{"formula": "aqueous Hf(OH)F₂-OHf(OH)₃ + H₃PO₄ reaction (Hf–O cleavage, HfO₂ cluster model)", "case": "3 additional explicit water molecules, 1 M etchant, pathway in which the metal first binds the incoming group", "xc": "ωB97M-V/C-PCM//B3LYP-D4", "remark": "this method missed its lab check; includes the metal's uptake of water; the metal may hold too few waters; forms with a further bridge, which can be much lower, were left out", "G_rel of the reactant complex (RC) at 25 °C, with the infinitely separated reactants set to zero [kJ mol⁻¹]": -151.2, "Gibbs free energy of the first transition state (Hf-O bond formation) relative to the separated reactants at 25 °C [kJ mol⁻¹]": -126.0, "Gibbs free energy of the first intermediate (bond intact, new non-water ligand on the metal) relative to the separated reactants at 25 °C [kJ mol⁻¹]": -205.4, "relative Gibbs energy ΔG of INT2 (bond uncleaved, incoming non-water group bound to the metal, 25 °C, separated reactants as zero) [kJ mol⁻¹]": -128.4, "relative free energy of the product complex (PC) at 25 °C, with the sum of the isolated reactants set to zero [kJ mol⁻¹]": -190.5}
{"formula": "aqueous-phase scission of the silicon–germanium bond in SiH₂(GeH₃)-GeH₃ (a molecular model for SiGe) by the OH⁻ ion", "case": "1 M etchant, no further explicit water, associative path", "xc": "r²SCAN-D4/SMD//B3LYP-D4", "remark": "this method missed its lab check; with so few waters the separated reactants lie too high, so the etchant seems too reactive", "G_rel of the reactant complex (RC) at 25 °C, with the infinitely separated reactants set to zero [kJ mol⁻¹]": 14.2, "Gibbs free energy of the first transition state (Si-O bond formation) relative to the separated reactants at 25 °C [kJ mol⁻¹]": 25.1, "G(first intermediate, adduct) − G(separated reactants) at 25 °C [kJ mol⁻¹]": -24.3, "relative free energy of TS2 at 25 °C (Si-Ge cleavage, separated reactants taken as zero) [kJ mol⁻¹]": -19.6, "ΔG(IM2) relative to isolated reactants (bond cleaved, new group on central atom, T = 25 °C) [kJ mol⁻¹]": -53.3, "ΔG‡ for H transfer via TS3 measured from the separated reactants at 25 °C [kJ mol⁻¹]": -41.1}
{"formula": "aqueous cleavage of the Si-Ge bond of Si(OH)-Ge at a corner of a ten-atom cage cut from silicon and capped with H, as on a (111) face, with Si elsewhere (a cluster model of SiGe) by HF2⁻", "case": "1 M etchant, 3 more waters treated explicitly, associative channel", "xc": "ωB97M-V/C-PCM//B3LYP-D4", "remark": "this method missed its lab check", "G_rel of the reactant complex (RC) at 25 °C, with the infinitely separated reactants set to zero [kJ mol⁻¹]": 23.5, "Gibbs free energy of the first transition state (Si-F bond formation) relative to the separated reactants at 25 °C [kJ mol⁻¹]": 45.0, "G(first intermediate, adduct) − G(separated reactants) at 25 °C [kJ mol⁻¹]": 31.1, "ΔG(IM2) relative to isolated reactants (bond cleaved, new group on central atom, T = 25 °C) [kJ mol⁻¹]": 30.9, "ΔG‡ for H transfer via TS3 measured from the separated reactants at 25 °C [kJ mol⁻¹]": 51.3, "relative free energy of the product complex (PC) at 25 °C, with the sum of the isolated reactants set to zero [kJ mol⁻¹]": -30.4}
{"formula": "the aqueous cleavage of the Si-Si bond of Si(SiH3)(OH)2-SiH3 (a cluster model of silicon) by OH⁻", "case": "1 further explicit water, etchant at 1 mol/L, associative path", "xc": "DLPNO-CCSD(T)/CBS//B3LYP-D4 plus ωB97M-V/SMD solvation", "remark": "this method missed its lab check; with so few waters the separated reactants lie too high, so the etchant seems too reactive", "G_rel of the reactant complex (RC) at 25 °C, with the infinitely separated reactants set to zero [kJ mol⁻¹]": -29.9, "free energy of TS1 with respect to the isolated reactants at 25 °C (Si–O formation with 2 H transfers) [kJ mol⁻¹]": 20.2, "G(first intermediate, adduct) − G(separated reactants) at 25 °C [kJ mol⁻¹]": -20.2, "Gibbs free energy ΔG at 25 °C of the second transition state, in which the Si–Si bond breaks, referenced to infinitely separated reactants [kJ mol⁻¹]": -9.4, "ΔG(IM2) relative to isolated reactants (bond cleaved, new group on central atom, T = 25 °C) [kJ mol⁻¹]": -45.7, "ΔG‡ for H transfer via TS3 measured from the separated reactants at 25 °C [kJ mol⁻¹]": -33.9}
{"formula": "wet-etch step in which aqueous H₃O⁺ cleaves the Si-Si bond of the Si cluster model SiH(OH)₂-SiH₃ by acid hydrolysis", "case": "adduct-free direct pathway, 1 M etchant, 3 added explicit waters", "xc": "DLPNO-CCSD(T)/CBS//B3LYP-D4 plus ωB97M-V/SMD solvation", "remark": "this method missed its lab check; probably too high, as the hydronium must stay beside the bond", "G_rel of the reactant complex (RC) at 25 °C, with the infinitely separated reactants set to zero [kJ mol⁻¹]": 31.6, "Gibbs free energy of the transition state (Si–O formation, Si–Si cleavage and 3 H transfers) relative to the separated reactants at 25 °C [kJ mol⁻¹]": 153.6, "relative free energy of the product complex (PC) at 25 °C, with the sum of the isolated reactants set to zero [kJ mol⁻¹]": -68.6}
{"formula": "aqueous cleavage of the Si-C bond of Si(OH)2-CH2 in the ring Si(OH)2CH2(SiH2CH2)2 (a cluster model of SiC or SiCO) by HF2⁻", "case": "1 M etchant, 3 more waters treated explicitly, associative channel", "xc": "LC-ωPBE-D3(BJ)/SMD//B3LYP-D4", "remark": "this method missed its lab check", "G_rel of the reactant complex (RC) at 25 °C, with the infinitely separated reactants set to zero [kJ mol⁻¹]": 21.1, "Gibbs free energy of the first transition state (Si-F bond formation) relative to the separated reactants at 25 °C [kJ mol⁻¹]": 85.3, "ΔG of the adduct intermediate with respect to the separate reactants at 25 °C [kJ mol⁻¹]": 61.7, "free energy of the second transition state (Si–C bond breaking, 3 hydrogen transfers) with respect to the isolated reactants at 25 °C [kJ mol⁻¹]": 173.8, "relative free energy of the product complex (PC) at 25 °C, with the sum of the isolated reactants set to zero [kJ mol⁻¹]": -63.5}
{"formula": "aqueous Si(GeH₃)(SiH₃)(OH)-GeH₃ + HF reaction (Si–Ge cleavage, SiGe cluster model)", "case": "1 M etchant, 3 more waters treated explicitly, associative channel", "xc": "LC-ωPBE-D3(BJ)/SMD//B3LYP-D4", "remark": "this method missed its lab check", "G_rel of the reactant complex (RC) at 25 °C, with the infinitely separated reactants set to zero [kJ mol⁻¹]": 17.7, "G(first intermediate, adduct) − G(separated reactants) at 25 °C [kJ mol⁻¹]": 63.8, "relative free energy of TS2 at 25 °C (Si-Ge cleavage, separated reactants taken as zero) [kJ mol⁻¹]": 92.5, "ΔG(IM2) relative to isolated reactants (bond cleaved, new group on central atom, T = 25 °C) [kJ mol⁻¹]": 76.4, "Gibbs free energy of TS3 (2 H transfers) relative to the separated reactants at 25 °C [kJ mol⁻¹]": 75.1, "relative free energy of the product complex (PC) at 25 °C, with the sum of the isolated reactants set to zero [kJ mol⁻¹]": -62.0}
{"formula": "low-k OSG Si-O scission by OH⁻(aq) with N(CH₃)₄⁺(aq) (cluster model Si(OSiH₃)(CH₃)₂-OSiH₃)", "case": "3 extra explicit H2O, [preassociated etchant] = 1 M, associative mechanism", "xc": "r²SCAN-D4/SMD//B3LYP-D4", "remark": "this method missed its lab check", "G_rel of the reactant complex (RC) at 25 °C, with the infinitely separated reactants set to zero [kJ mol⁻¹]": 27.7, "Gibbs free energy of the first transition state (Si-O bond formation) relative to the separated reactants at 25 °C [kJ mol⁻¹]": 60.2, "ΔG of the adduct intermediate with respect to the separate reactants at 25 °C [kJ mol⁻¹]": 39.1, "relative free energy of TS2 at 25 °C (Si-O cleavage, separated reactants taken as zero) [kJ mol⁻¹]": 50.5, "relative free energy of the product complex (PC) at 25 °C, with the sum of the isolated reactants set to zero [kJ mol⁻¹]": -8.6}
{"formula": "the aqueous oxidation of the Si-Si bond of SiH2-Si on an edge of a ten-atom cage cut from silicon and capped with H, as on a (100) face (a cluster model of silicon) by H2O2 with HF", "case": "3 further explicit waters, etchant at 1 mol/L, its parts already together, one-step oxidation", "xc": "r²SCAN-D4/SMD//B3LYP-D4", "remark": "this method missed its lab check", "G_rel of the reactant complex (RC) at 25 °C, with the infinitely separated reactants set to zero [kJ mol⁻¹]": 29.6, "transition-state Gibbs free energy relative to separated reactants, formation of 2 Si-O bonds with Si-Si and O-O cleavage and 4 H transfers at 25 °C [kJ mol⁻¹]": 82.9, "relative free energy of the product complex (PC) at 25 °C, with the sum of the isolated reactants set to zero [kJ mol⁻¹]": -432.8}
{"formula": "the aqueous oxidation of the Si-Si bond of SiH2-SiH2 in the ring SiH2(SiH2)4 (a cluster model of amorphous silicon) by peracetic acid", "case": "3 further explicit waters, etchant at 1 mol/L, multistep oxidation", "xc": "PBE0-D3(BJ)/SMD//B3LYP-D4", "remark": "this method missed its lab check", "G_rel of the reactant complex (RC) at 25 °C, with the infinitely separated reactants set to zero [kJ mol⁻¹]": 24.9, "ΔG of the adduct intermediate with respect to the separate reactants at 25 °C [kJ mol⁻¹]": 90.0, "ΔG(25 °C) for separated reactants → TS2 (Si–Si and O–O cleavage with Si–O formation and H transfer) [kJ mol⁻¹]": 99.2, "relative free energy of the product complex (PC) at 25 °C, with the sum of the isolated reactants set to zero [kJ mol⁻¹]": -446.7}
{"formula": "Si-H bond cleavage in Si(SiH₃)₃-H (Si cluster model) by aqueous HF", "case": "1 M etchant, 2 more waters treated explicitly, associative channel", "xc": "r²SCAN-D4/SMD//B3LYP-D4", "remark": "this method missed its lab check", "G_rel of the reactant complex (RC) at 25 °C, with the infinitely separated reactants set to zero [kJ mol⁻¹]": 30.2, "ΔG of the adduct intermediate with respect to the separate reactants at 25 °C [kJ mol⁻¹]": 108.9, "G_rel of TS2 (Si-H scission, 2 H transfers, T = 25 °C, isolated reactants as zero) [kJ mol⁻¹]": 113.3, "relative free energy of the product complex (PC) at 25 °C, with the sum of the isolated reactants set to zero [kJ mol⁻¹]": -19.7}
{"formula": "the aqueous oxidation of the Ge-H bond of Ge(SiH3)3-H (a cluster model of SiGe) by H2O2 with HF", "case": "3 further explicit waters, etchant at 1 mol/L, its parts already together, one-step oxidation", "xc": "PBE0-D3(BJ)/SMD//B3LYP-D4", "remark": "this method missed its lab check", "G_rel of the reactant complex (RC) at 25 °C, with the infinitely separated reactants set to zero [kJ mol⁻¹]": 26.5, "free-energy barrier relative to infinitely separated reactants, Ge-O forms, H-O forms, Ge-H breaks, O-O breaks, H transfer, 25 °C [kJ mol⁻¹]": 114.5, "relative free energy of the product complex (PC) at 25 °C, with the sum of the isolated reactants set to zero [kJ mol⁻¹]": -334.0}
{"formula": "the aqueous cleavage of the Si-N bond of Si(CH3)2(NH2)-NHSiH3 (a cluster model of SiCN) by H3PO4 with H3O⁺", "case": "3 further explicit waters, etchant at 1 mol/L, its parts already together, associative path", "xc": "LC-ωPBE-D3(BJ)/SMD//B3LYP-D4", "remark": "this method missed its lab check", "G_rel of the reactant complex (RC) at 25 °C, with the infinitely separated reactants set to zero [kJ mol⁻¹]": -42.0, "G(first intermediate, adduct) − G(separated reactants) at 25 °C [kJ mol⁻¹]": -39.2, "G_rel of the 2nd TS (H transfer, 25 °C, reference: reactants at infinite separation) [kJ mol⁻¹]": -32.6, "Gibbs free energy change from the separated reactants to the second intermediate, an adduct, at 25 °C [kJ mol⁻¹]": -67.1, "free energy of the third transition state (Si-N bond breaking) with respect to the isolated reactants at 25 °C [kJ mol⁻¹]": -55.8, "relative free energy of the product complex (PC) at 25 °C, with the sum of the isolated reactants set to zero [kJ mol⁻¹]": -88.5}
{"formula": "aqueous-phase scission of the silicon–germanium bond in SiH₂(GeH₃)-GeH₃ (a molecular model for SiGe) by the F⁻ ion", "case": "1 M etchant, no further explicit water, associative path", "xc": "ωB97M-V/SMD//B3LYP-D4", "remark": "this method missed its lab check; with so few waters the separated reactants lie too high, so the etchant seems too reactive", "G_rel of the reactant complex (RC) at 25 °C, with the infinitely separated reactants set to zero [kJ mol⁻¹]": 16.1, "ΔG of the adduct intermediate with respect to the separate reactants at 25 °C [kJ mol⁻¹]": -34.0, "relative free energy of the product complex (PC) at 25 °C, with the sum of the isolated reactants set to zero [kJ mol⁻¹]": -15.2}
{"formula": "the aqueous cleavage of the In-O bond of InCl2(H2O)-OIn(OH)2(H2O) (a cluster model of In2O3) by HCl", "case": "3 further explicit waters, etchant at 1 mol/L, its parts already together, a path on which the metal first binds the new group", "xc": "ωB97M-V/SMD//B3LYP-D4", "remark": "this method missed its lab check; includes the metal's uptake of water; the metal may hold too few waters; forms with a further bridge, which can be much lower, were left out", "G_rel of the reactant complex (RC) at 25 °C, with the infinitely separated reactants set to zero [kJ mol⁻¹]": -83.6, "Gibbs free energy of the first transition state (In-Cl bond formation) relative to the separated reactants at 25 °C [kJ mol⁻¹]": -76.8, "Gibbs free energy of the intermediate (bond intact, new non-water ligand on the metal) relative to the separated reactants at 25 °C [kJ mol⁻¹]": -109.3, "relative free energy of TS2 at 25 °C (In-O cleavage, separated reactants taken as zero) [kJ mol⁻¹]": -67.0, "relative free energy of the product complex (PC) at 25 °C, with the sum of the isolated reactants set to zero [kJ mol⁻¹]": -74.6}
{"formula": "hydrolysis of Si-O in SiF₃-OH by water with H₃PO₄ assisting, in aqueous solution", "case": "1 M etchant, 3 more waters treated explicitly, associative channel", "xc": "ωB97M-V/C-PCM//B3LYP-D4", "remark": "this method missed its lab check", "G_rel of the reactant complex (RC) at 25 °C, with the infinitely separated reactants set to zero [kJ mol⁻¹]": 10.6, "Gibbs free energy of the first transition state (Si-O bond formation) relative to the separated reactants at 25 °C [kJ mol⁻¹]": 50.1, "G(first intermediate, adduct) − G(separated reactants) at 25 °C [kJ mol⁻¹]": 18.3, "ΔG‡ of TS2 (2 H transfers) measured from the separated reactants at 25 °C [kJ mol⁻¹]": 28.6, "Gibbs free energy change from the separated reactants to the second intermediate, an adduct, at 25 °C [kJ mol⁻¹]": 13.5, "Int3 adduct free energy vs. free reactants (25 °C) [kJ mol⁻¹]": 17.8}
{"formula": "wet-etch step in which aqueous OH⁻ breaks the Si-H bond of the silicon model cluster Si(SiH₃)₃-H", "case": "1 M etchant, no further explicit water, associative path", "xc": "LC-ωPBE-D3(BJ)/SMD//B3LYP-D4", "remark": "this method missed its lab check; with so few waters the separated reactants lie too high, so the etchant seems too reactive", "G_rel of the reactant complex (RC) at 25 °C, with the infinitely separated reactants set to zero [kJ mol⁻¹]": 19.0, "ΔG of the adduct intermediate with respect to the separate reactants at 25 °C [kJ mol⁻¹]": -2.0, "free energy of the Si–H cleavage/H-transfer transition state TS2 at 25 °C relative to the reactants at infinite separation [kJ mol⁻¹]": 36.4, "relative free energy of the product complex (PC) at 25 °C, with the sum of the isolated reactants set to zero [kJ mol⁻¹]": -62.2}
{"formula": "attack of aqueous HF that severs the Zn–O bond of Zn(OH)(H₂O)₂–OZn(OH)(H₂O)₂ (a molecular model of indium, gallium, zinc or tin oxides such as IGZO or ITO)", "case": "3 additional explicit water molecules, 1 M etchant, pathway in which the metal first binds the incoming group", "xc": "LC-ωPBE-D3(BJ)/SMD//B3LYP-D4", "remark": "this method missed its lab check; includes the metal's uptake of water; the metal may hold too few waters; forms with a further bridge, which can be much lower, were left out", "G_rel of the reactant complex (RC) at 25 °C, with the infinitely separated reactants set to zero [kJ mol⁻¹]": -24.4, "Gibbs free energy of the first transition state (Zn-F bond formation) relative to the separated reactants at 25 °C [kJ mol⁻¹]": -15.8}
{"formula": "rupture of the Si–N linkage of SiF₃–NHSiH₃ (a molecular model of silicon nitride) on reaction with the F⁻ ion in water", "case": "1 M etchant, 6 more waters treated explicitly, associative channel", "xc": "ωB97M-V/SMD//B3LYP-D4", "remark": "this method missed its lab check", "G_rel of the reactant complex (RC) at 25 °C, with the infinitely separated reactants set to zero [kJ mol⁻¹]": 9.4, "Gibbs free energy of the first transition state (Si-F bond formation) relative to the separated reactants at 25 °C [kJ mol⁻¹]": 20.8, "G(first intermediate, adduct) − G(separated reactants) at 25 °C [kJ mol⁻¹]": -36.0, "Gibbs energy of the Si–O bond-forming transition state (TS2) at 25 °C measured from the reactants at infinite separation [kJ mol⁻¹]": -10.6, "Gibbs free energy change from the separated reactants to the second intermediate, an adduct, at 25 °C [kJ mol⁻¹]": -12.2, "ΔG‡ for H transfer via TS3 measured from the separated reactants at 25 °C [kJ mol⁻¹]": -0.4}
{"formula": "the aqueous cleavage of the Si-H bond of Si(SiH3)F2-H (a cluster model of silicon) by NH2O⁻", "case": "3 further explicit waters, etchant at 1 mol/L, associative path", "xc": "ωB97M-V/SMD//B3LYP-D4", "remark": "this method missed its lab check", "G_rel of the reactant complex (RC) at 25 °C, with the infinitely separated reactants set to zero [kJ mol⁻¹]": 23.4, "G(first intermediate, adduct) − G(separated reactants) at 25 °C [kJ mol⁻¹]": -63.7, "relative Gibbs energy of TS2 (Si-O formation and H transfer, 25 °C, separated reactants = 0) [kJ mol⁻¹]": -16.1, "Gibbs free energy change from the separated reactants to the second intermediate, an adduct, at 25 °C [kJ mol⁻¹]": -38.6, "Gibbs energy of the third transition state relative to the separated reactants, Si-H breaks and H transfer, 25 °C [kJ mol⁻¹]": -10.5, "relative free energy of the product complex (PC) at 25 °C, with the sum of the isolated reactants set to zero [kJ mol⁻¹]": -145.2}
{"formula": "aqueous-phase scission of the tungsten–oxygen bond in WO₂(OH)-OWO₂OH (a molecular model for WO₃) by the OH⁻ ion", "case": "hydrolytic pathway, 1 M etchant, 2 added explicit waters", "xc": "LC-ωPBE-D3(BJ)/SMD//B3LYP-D4", "remark": "this method missed its lab check; includes the metal's uptake of water; the metal may hold too few waters; forms with a further bridge, which can be much lower, were left out", "G_rel of the reactant complex (RC) at 25 °C, with the infinitely separated reactants set to zero [kJ mol⁻¹]": -123.2}
{"formula": "the aqueous cleavage of the Si-O bond of SiF3-OTi(OH)3 (a cluster model of a silicate of Ti) by water", "case": "3 further explicit waters, in pure water, associative path", "xc": "LC-ωPBE-D3(BJ)/SMD//B3LYP-D4", "remark": "this method missed its lab check; includes the metal's uptake of water; the metal may hold too few waters; forms with a further bridge, which can be much lower, were left out", "G_rel of the reactant complex (RC) at 25 °C, with the infinitely separated reactants set to zero [kJ mol⁻¹]": 2.1, "free energy of TS1 (Si–O formation with H transfer) relative to the isolated reactants at 25 °C [kJ mol⁻¹]": 24.6, "G(first intermediate, adduct) − G(separated reactants) at 25 °C [kJ mol⁻¹]": -9.1, "G_rel of the 2nd TS (H transfer, 25 °C, reference: reactants at infinite separation) [kJ mol⁻¹]": 28.5, "Gibbs free energy change from the separated reactants to the second intermediate, an adduct, at 25 °C [kJ mol⁻¹]": 10.9, "relative free energy of the product complex (PC) at 25 °C, with the sum of the isolated reactants set to zero [kJ mol⁻¹]": -0.7}
{"formula": "rupture of the Si–N linkage of SiF₃–N(SiH₃)₂ (a molecular model of silicon nitride) on reaction with the F⁻ ion in water", "case": "1 additional explicit water molecule(s), etchant 1 mol/L, associative pathway", "xc": "LC-ωPBE-D3(BJ)/SMD//B3LYP-D4", "remark": "this method missed its lab check; with so few waters the separated reactants lie too high, so the etchant seems too reactive", "G_rel of the reactant complex (RC) at 25 °C, with the infinitely separated reactants set to zero [kJ mol⁻¹]": 32.3, "G(first intermediate, adduct) − G(separated reactants) at 25 °C [kJ mol⁻¹]": -70.6, "Gibbs energy of the Si–O bond-forming transition state (TS2) at 25 °C measured from the reactants at infinite separation [kJ mol⁻¹]": -38.7, "Gibbs free energy change from the separated reactants to the second intermediate, an adduct, at 25 °C [kJ mol⁻¹]": -39.7, "ΔG‡ for H transfer via TS3 measured from the separated reactants at 25 °C [kJ mol⁻¹]": -0.6, "Int3 adduct free energy vs. free reactants (25 °C) [kJ mol⁻¹]": -61.1}
{"formula": "the aqueous oxidation of the Si-H bond of SiH(GeH3)(OH)-H (a cluster model of SiGe) by H2O2", "case": "3 further explicit waters, etchant at 1 mol/L, multistep oxidation", "xc": "r²SCAN-D4/SMD//B3LYP-D4", "remark": "this method missed its lab check", "G_rel of the reactant complex (RC) at 25 °C, with the infinitely separated reactants set to zero [kJ mol⁻¹]": 17.6, "ΔG of the adduct intermediate with respect to the separate reactants at 25 °C [kJ mol⁻¹]": 63.6, "free energy of the second transition state (H–O bond forming, Si–H and O–O bonds breaking, hydrogen transfer) with respect to the isolated reactants at 25 °C [kJ mol⁻¹]": 70.0, "relative free energy of the product complex (PC) at 25 °C, with the sum of the isolated reactants set to zero [kJ mol⁻¹]": -430.6}